Simulation summary

- Ba2ZnTeO6 (space group Fm-3m), (110) surface: DD-RSH-CAM, with the vacuum from r²SCAN+rVV10 ionization energy (IE) calculated with the DD-RSH-CAM hybrid functional 8.23 eV, electron affinity (EA) from the DD-RSH-CAM hybrid functional 4.16 eV
- CuSe$_{3}$ThTl(010) slab (space group Cmcm): DD-RSH-CAM, with the vacuum from r²SCAN+rVV10 ionization energy (IE) calculated with the DD-RSH-CAM hybrid functional 5.00 eV, electron affinity (EA) from the DD-RSH-CAM hybrid functional 2.65 eV
- As$_{2}$Cu$_{3}$K$_{3}$(0001) slab (space group R$\bar{3}$m): DD-RSH-CAM, with the vacuum from r²SCAN+rVV10 ionization energy (IE) calculated with the DD-RSH-CAM hybrid functional 3.05 eV, electron affinity (EA) from the DD-RSH-CAM hybrid functional 0.59 eV
- GeS$_{6}$Sn$_{2}$(0001) slab (space group P$\bar{3}$1m), against: Si: DD-RSH-CAM, with the vacuum from r²SCAN+rVV10 ionization energy (IE) calculated with the DD-RSH-CAM hybrid functional 7.37 eV, electron affinity (EA) from the DD-RSH-CAM hybrid functional 4.99 eV